DFT results

Formula & Space group & Functional & Calculated electronic band gap [eV] \\
\hline
MoCu2O5 & C2/m & HSE06 & 3.07 \\